[PBE+D4] ordered CdS0.5Se0.5 (P3m1), +0.75% equibiaxial strain in (0001) (remark: without LO-TO splitting): top zone-centre optical mode = 259 cm⁻¹